rev-vdW-DF2 predicts that WF6 adsorbed on bare TaC(100) (coverage 0.78 per nm², intact) has a d_min(W_ads-C_surf) of 2.08 Å.